Si₂H₆* dissociation into SiH₃SiH₂* and H* on the Si-terminated (112) surface of tetragonal MoSi₂ with 19.4 preadsorbed Mo atoms per nm² (1.24 nm² cell) was studied in rev-vdW-DF2 (remark: not checked against measurements; the surface itself rearranges; the layer rearranges into a lower form than its reference; an adsorbed state may be short-lived; it may split as it lands; a pose with a barely broken bond is lower), where its ΔE of reaction with adsorbates at infinite separation equals -0.93 eV.
Within RPBE, the Mg_Co-Va_Co complex in fluorite-type cobalt disilicide (in the lowest form on its migration path) (remark: not checked against measurements) is found to have a P_min, lowest principal value of the elastic dipole tensor Pij (P > 0 for expansion) of 4.5 eV, an intermediate principal elastic dipole component (sign convention: positive = expansive) of 12.8 eV and a largest principal value of the elastic dipole tensor (positive for lattice expansion) of 13.4 eV.